Simulation summary

Q: What does r2SCAN meta-GGA give for the (100) surface plane of CaIrNiP₂ (space group I4̄m2) (film thickness 9.9 Å)?
A: The average nearest-neighbor distance is 2.406 Å, the extent of the slab's atomic coordinates along the surface normal is 8.259 Å and the shortest nearest-neighbor distance is 2.239 Å.

Task: estimate the GGA-PBEsol result for the (110) surface of MnFe2Ge (space group Fm-3m) (6.0 Å film) (remark: doubtful).
Answer: average nearest-neighbor distance 2.390 Å, extent of the slab's atomic coordinates along the surface normal 4.253 Å and shortest nearest-neighbor distance 2.343 Å

Task: estimate the GGA-PBEsol result for the (100) surface plane of zircon-type GdVO₄ (film thickness 3.6 Å).
Answer: average nearest-neighbor distance 1.804 Å, extent of the slab's atomic coordinates along the surface normal 2.517 Å and shortest nearest-neighbor distance 1.691 Å

Q: What does HSE06 hybrid DFT give for the (010) surface plane of ordered Mg₀.₅Cd₀.₂₅Hg₀.₂₅Se (space group Cm) (film thickness 8.6 Å)?
A: The average nearest-neighbor distance is 2.551 Å, the extent of the slab's atomic coordinates along the surface normal is 6.951 Å and the shortest nearest-neighbor distance is 2.505 Å.

Q: What does r2SCAN meta-GGA give for the (001) surface plane of AgCu₃ (space group Imma) (film thickness 7.4 Å)?
A: The average nearest-neighbor distance is 2.521 Å, the extent of the slab's atomic coordinates along the surface normal is 5.612 Å and the shortest nearest-neighbor distance is 2.466 Å.

Task: estimate the r2SCAN meta-GGA result for the (001) surface plane of Rh₈Ni (space group I4/mmm) (film thickness 3.8 Å).
Answer: average nearest-neighbor distance 2.527 Å, extent of the slab's atomic coordinates along the surface normal 1.750 Å and shortest nearest-neighbor distance 2.503 Å

Q: What does r2SCAN meta-GGA give for the (010) surface plane of Sc₃Cu (space group Immm) (film thickness 9.5 Å)?
A: The average nearest-neighbor distance is 2.722 Å, the extent of the slab's atomic coordinates along the surface normal is 7.672 Å and the shortest nearest-neighbor distance is 2.655 Å.

Q: What does r2SCAN meta-GGA give for the (110) surface plane of Co₃Zn (space group P4/mmm) (film thickness 5.3 Å)?
A: The average nearest-neighbor distance is 2.456 Å, the extent of the slab's atomic coordinates along the surface normal is 3.932 Å and the shortest nearest-neighbor distance is 2.412 Å.

Task: estimate the r2SCAN meta-GGA result for the (001) surface plane of MnIr₂Ni₆ (space group P1̄) (film thickness 5.4 Å) (remark: not the ground state).
Answer: average nearest-neighbor distance 2.417 Å, extent of the slab's atomic coordinates along the surface normal 4.530 Å and shortest nearest-neighbor distance 2.367 Å

Task: estimate the r2SCAN meta-GGA result for the (100) surface of TiVN (space group P4/nmm) (6.0 Å film).
Answer: average nearest-neighbor distance 1.973 Å, extent of the slab's atomic coordinates along the surface normal 4.555 Å and shortest nearest-neighbor distance 1.870 Å

Task: estimate the GGA-PBEsol result for a (110) film of LiCl (about 12 Å thick, with Cu for the outermost Li).
Answer: average nearest-neighbor distance 2.226 Å, thickness between the outermost atoms 10.06 Å and distance from a substituent to the closest unsubstituted atom of the slab 2.075 Å

Q: What does r2SCAN meta-GGA give for the (100) surface plane of Sc₄SbTe₃ (space group I4/mmm) (film thickness 8.7 Å)?
A: The average nearest-neighbor distance is 2.842 Å, the extent of the slab's atomic coordinates along the surface normal is 6.258 Å and the shortest nearest-neighbor distance is 2.725 Å.

Q: What does r2SCAN meta-GGA give for the (100) surface plane of MgLaGa₂Al (space group I4̄m2) (film thickness 10.8 Å)?
A: The average nearest-neighbor distance is 2.727 Å, the extent of the slab's atomic coordinates along the surface normal is 9.315 Å and the shortest nearest-neighbor distance is 2.498 Å.

Task: estimate the r2SCAN meta-GGA result for the (0001) surface plane of V₄Mo₃ (space group R3̄m) (film thickness 12.4 Å).
Answer: average nearest-neighbor distance 2.542 Å, extent of the slab's atomic coordinates along the surface normal 11.00 Å and shortest nearest-neighbor distance 2.398 Å

Q: What does r2SCAN meta-GGA give for the (101̄1) surface plane of CoCu (space group R3̄m) (film thickness 8.5 Å)?
A: The average nearest-neighbor distance is 2.430 Å, the extent of the slab's atomic coordinates along the surface normal is 7.910 Å and the shortest nearest-neighbor distance is 2.389 Å.

Q: What does GGA-PBEsol give for the (001) surface of MnNi3Ga (space group C2/c) (8.2 Å film)?
A: The average nearest-neighbor distance is 2.429 Å, the extent of the slab's atomic coordinates along the surface normal is 6.439 Å and the shortest nearest-neighbor distance is 2.408 Å.

Task: estimate the r2SCAN meta-GGA result for the (110) surface plane of VW₂Si₆ (space group I4/mmm) (film thickness 6.7 Å).
Answer: average nearest-neighbor distance 2.515 Å, extent of the slab's atomic coordinates along the surface normal 4.693 Å and shortest nearest-neighbor distance 2.471 Å

Task: estimate the HSE06 hybrid DFT result for the (100) surface of Cd3Hg2SeTe4 (space group Imm2) (4.6 Å film).
Answer: average nearest-neighbor distance 2.712 Å, extent of the slab's atomic coordinates along the surface normal 3.027 Å and shortest nearest-neighbor distance 2.582 Å

Task: estimate the r2SCAN meta-GGA result for the (10-10) surface of Sc2TiZn6 (space group P6/mmm) (6.4 Å film).
Answer: average nearest-neighbor distance 2.609 Å, extent of the slab's atomic coordinates along the surface normal 4.286 Å and shortest nearest-neighbor distance 2.469 Å

Q: What does r2SCAN meta-GGA give for the (001) surface plane of BaY₃Ru (space group Pmma) (film thickness 13.3 Å)?
A: The average nearest-neighbor distance is 2.945 Å, the extent of the slab's atomic coordinates along the surface normal is 11.93 Å and the shortest nearest-neighbor distance is 2.659 Å.

Q: What does r2SCAN meta-GGA give for the (100) surface plane of TaPt₅ (space group C2/m) (film thickness 12.6 Å)?
A: The average nearest-neighbor distance is 2.709 Å, the extent of the slab's atomic coordinates along the surface normal is 11.10 Å and the shortest nearest-neighbor distance is 2.655 Å.

Q: What does HSE06 hybrid DFT give for the (112̄0) surface plane of InCdTiCl₆ (space group P312) (film thickness 9.9 Å)?
A: The average nearest-neighbor distance is 2.462 Å, the extent of the slab's atomic coordinates along the surface normal is 9.887 Å and the shortest nearest-neighbor distance is 2.236 Å.

Q: What does r2SCAN meta-GGA give for the (100) surface of InGa3 (space group I4/mmm) (10.2 Å film)?
A: The average nearest-neighbor distance is 2.897 Å, the extent of the slab's atomic coordinates along the surface normal is 8.963 Å and the shortest nearest-neighbor distance is 2.791 Å.

Q: What does r2SCAN meta-GGA give for the (100) surface plane of NiPS (space group P2₁/c) (film thickness 11.0 Å)?
A: The average nearest-neighbor distance is 2.164 Å, the extent of the slab's atomic coordinates along the surface normal is 9.305 Å and the shortest nearest-neighbor distance is 2.128 Å.